1. normal spinel magnesium orthotitanate, P = 2.5 GPa: PBE average volume per atom 10.6 Å³/atom
2. LuAu (space group Pm3̄m), lattice parameters set to MgAu values: PBEsol N(E) within ~0.2 eV of E_F 0.529 states/eV per atom, average band velocity magnitude at E_F 7.169 10⁵ m/s, intraband plasma frequency ω_p (isotropic average) 6.723 eV, product of resistivity and electron mean free path, averaged over directions 8.753 10⁻¹⁶ Ω m²
3. NiPt (space group I41/amd), on the lattice of NiCu: PBE average distance from each atom to its closest neighbor 2.518 Å, average Pt-site bond length (12 nearest neighbors) 2.523 Å
4. Co₂Pd (space group Immm): PBE N(E) within ~0.2 eV of E_F 1.103 states/eV per atom, average band velocity magnitude at E_F 2.905 10⁵ m/s, spin polarisation in the vicinity of the Fermi level -75.64 %, largest local magnetic moment (spin contribution) 1.799 Bohr magnetons